Calculations on MgCdZn2S4 in Amm2, #38 with HSE06 yield a computed smallest direct gap of 2.874 eV.
With r²SCAN, we obtain for GeSi3 in I-42d, #122 a computed smallest direct gap of 0.840 eV.
With HSE06, we obtain for HfSn4Se10 in P-3m1, #164 a computed smallest direct gap of 1.636 eV.
With r2SCAN+D4, we obtain for Mg2Zn3Se4Te in Imm2, #44 a computed smallest direct gap of 1.885 eV.
Calculations on SrSc2O4 in Fd-3m with HSE06 yield a computed smallest direct gap of 5.730 eV.
With DD-PBE0, we obtain for KAsF6 in R-3 (-1.5% uniaxial strain along [0001]) a computed smallest direct gap of 12.41 eV.
With HSE06, we obtain for NaCaAlH6 in F-43m, #216 (lattice fixed to that of NaSrAlH6) a computed smallest direct gap of 3.192 eV.
With evGW0@r2SCAN, we obtain for MgAlSiN3 in P21 a computed smallest direct gap of 6.542 eV.
With SOGGA11, we obtain for Zr3S4Se2 in P3m1, #156 a computed smallest direct gap of 1.211 eV.
Calculations on AuC2N3 in Cmcm, #63 (+1.2% equibiaxial strain in (001)) with evGW@r2SCAN yield a computed smallest direct gap of 5.020 eV.
Calculations on Al4Te3SeAt4 in P1, #1 (at p = 2 GPa) with DD-PBE0 yield a computed smallest direct gap of 1.904 eV.
Calculations on lithium niobite (LiNbO2) (-1% uniaxial deformation along [11-20]) with evGW@r2SCAN yield a computed smallest direct gap of 2.673 eV.
Calculations on BaP2O6 in P-31m with DSH yield a computed smallest direct gap of 8.988 eV.
Calculations on BaHfAs2O8 in C2/m, #12 (lattice fixed to that of BaHfP2O8) with HSE06 yield a computed smallest direct gap of 6.223 eV.
With DSH, we obtain for Ag3As11 in Cm, #8 (-2% equibiaxial strain in (001)) a computed smallest direct gap of 1.070 eV.
Calculations on Al5AsSb4 in I-4, #82 (at p = 1.5 GPa) with HSE06 yield a computed smallest direct gap of 2.224 eV.
Calculations on digallium triselenide in I4_1md, #109 (+1.2% equibiaxial strain in (001)) with HSE06 yield a computed smallest direct gap of 2.746 eV. In the lab, unstrained Ga2Se3 (α, sphalerite, F-43m) shows a smallest direct gap of 2.1 eV.
With LDA, we obtain for ilmenite CdSnO3 in R-3 (+1.5% uniaxial strain along [11-20]) a computed smallest direct gap of 1.116 eV. Measurements on unstrained CdSnO3 (ilmenite, R-3) find a band gap of 3.07 eV.
With evGW0@PBEsol, we obtain for indium sesquioxide in R-3, #148 ([11-20]–[1-100] shear strain: +2.25%) a computed smallest direct gap of 2.477 eV. Measurements on unstrained In2O3 (cubic, Ia-3) find a band gap of 2.8 eV.
Calculations on Cd6ZnTe7 in R3m with HSE06 yield a computed smallest direct gap of 1.511 eV.
Calculations on B2Ga2Al3Sb7 in R3m, #160 with PBEsol0 yield a computed smallest direct gap of 0.748 eV.
With HSE06+D3(BJ), we obtain for Al4TeSe2S in Pm, #6 a computed smallest direct gap of 1.601 eV, a hole mass (harmonic mean over directions) of 0.430 m_e, a shear modulus (Hill average) of 20.19 GPa, a Young's modulus (Hill average) of 50.59 GPa and a Poisson's ratio (Hill average) of 0.253.
With DD-RSH-CAM, we obtain for Ca2SnF8 in C2/m, #12 ([010]–[001] shear strain: +2.25%) a computed smallest direct gap of 11.41 eV.
With GW (G₀W₀@PBEsol), we obtain for BZO in P6_3/mmc, #194 a computed smallest direct gap of 4.722 eV. Measurements on BaZrO3 (cubic perovskite, Pm-3m) find a smallest direct gap of 5.3 eV (Γ-Γ).